First-principles data

first transition state in the aqueous cleavage of the Sc-O bond of Sc(OH)2(H2O)-OSi(OH)3 (a cluster model of a silicate of Sc) by HF with H3O⁺, 3 further explicit waters, etchant at 1 mol/L, its parts already together, a path on which the metal first binds the new group; at this point: Sc-F forms by ωB97M-V/SMD//B3LYP-D4 → Sc-O Wiberg bond order (bond to the leaving group) 0.74, intrinsic atomic orbital charge on the central Sc 1.46 e, intrinsic atomic orbital charge on the leaving O -0.97 e, Sc-F Wiberg bond order (forming bond) 0.10